Computed values

1. ordered Sr0.5Ca0.5Zn (No. 160): r²SCAN Vzz(Sr) -0.22 ×10²¹ V/m², asymmetry parameter of the electric field gradient at Sr 0.00, absolute value of the nuclear quadrupole coupling constant of strontium 1.62 MHz, highest Sr NQR frequency 0.270 MHz, Vzz(Ca) 0.90 ×10²¹ V/m², asymmetry parameter of the electric field gradient at Ca 0.00
2. Bi2Cu2ZrO4S2 (No. 139): r2SCAN shifted to the HSE06 gap + SOC real part of the refractive index at 589 nm with the electric field perpendicular to c 4.36, real part of the refractive index for E ∥ c at 589 nm 3.83
3. BaMoAsO6 (No. 149): r2SCAN+U energy above the convex hull 54 meV per atom, density 5.13 g/cc
4. GeO2 (germanium dioxide) (No. 9): r²SCAN enthalpy of formation -1.73 eV atom⁻¹; vs lab value: GeO2 (phase not stated): formation enthalpy = -558 kJ/mol (298 K)